compound  space group  system  theory  atomic volume [Å³/atom]
Co7Pd6Pt  #123  pressure: 16 GPa  EAM (force field)  12.2